DFT results

When the (100) facet of MgMnGe (P4/nmm) (film 9.7 angstroms in thickness) is calculated with DFT-PBE, the surface formation energy is 1.3 J/m2. Measurements on TiO2 (phase not stated) find a band gap of 3.2 eV (bulk). We ran DFT-PBE on TiO2 (Pnma) and found that its calculated band gap is 3.0 eV.